Calculated properties

YTi2Al4 (I4/mmm) by BLYP => density of electronic states g(E) within roughly 0.2 eV on either side of the Fermi level 1.047 states/eV per atom